crystal	method	relaxation volume of the defect pair [Å^3]
Cd knocked out of AlAs at −2.5% strain	DFT-PBEsol	-11.8